DFT results

| Compound | Case | Theory | Remark | Shortest carbon–copper distance, from the molecule to the surface [Å] | net Bader charge of the adsorbed molecule [e] |
|---|---|---|---|---|---|
| clean Cu(110) | bis(ethylcyclopentadienyl)ruthenium adsorbed, slab cell with a surface area of 1.08 nm² | r²SCAN+rVV10 | crowded by its periodic images | 2.32 | -0.02 |